Simulation summary

Formula, Symmetry, System, Functional, Result
SnSc2O5, #63, "(001)-oriented surface, 10.4 Å film", PET-MAD-S 1.6 (machine-learned potential), surface energy 1.52 J/m²
ZrHf2S3Se3, -, "neutral Zr_Hf defect (next to 2 S and 4 Se) in a sheet, 27-atom cell", DFT (PBE), height between the outermost atoms 3.265 Å; mean outward shift of the defect site's first shell of neighbours 0.013 Å; largest shift of a host atom 0.016 Å
In4Al4AsP3Sb4, R3m, -, DFT (PBE), formation energy -0.22 eV per atom
alpha-silver gallium oxide, #166, "(11-20)-oriented surface, 4.5 Å film", DFT (PBEsol), ionization potential 5.34 eV
Ag2AlF5, P4/mmm, -, RPBE, formation energy -2.26 eV per atom
ordered NiGe0.5Si0.5, #11, "(001)-oriented surface, 11.3 Å film", DFT (PBEsol), work function 4.49 eV
Co2Fe5, #12, "(110)-oriented surface, 3.8 Å film", DFT (PBEsol), calculated band gap 0.00 eV
cadmium metagermanate ilmenite, #148, -, SCAN, calculated widest gap near the Fermi level 2.110 eV; calculated gap between filled and empty levels 2.110 eV